Computed values

| Crystal | Symmetry | System | Functional | Remark | Formation enthalpy [eV atom⁻¹] | experiment |
|---|---|---|---|---|---|---|
| CuAl₂PSe₂ | I4̄m2 | - | DFT (LDA) | - | -0.63 | - |
| AgAlGeO₄ | I4̄ | 33% unlike-species pairs, I4̄ ordering | DFT (LDA) | doubtful: it includes the strain energy of another functional's geometry | -1.96 | - |
| C8H8BrNTe2 | P21 | - | HSE06+D3(BJ) | doubtful: it includes the strain energy of another functional's geometry | 0.10 | - |
| CaPdSi | P2₁/c | - | MACE-MPA-0 (machine-learned potential) | - | -0.80 | - |
| CaZnCdWO6 | R3 | - | DFT-HSE06 | - | -2.05 | - |
| CsRbCu₄Cl₄I₂ | Pm | - | DFT (LDA) | doubtful: it includes the strain energy of another functional's geometry | -1.02 | - |
| InBiTa₂O₈ | I4̄ | - | DFT-r2SCAN | - | -2.45 | - |
| CuTlS₂ | P4̄m2 | - | DFT-r2SCAN | - | -0.32 | CuTlS2 (phase not stated): formation enthalpy = -98.6 kJ/mol (298 K, EMF) |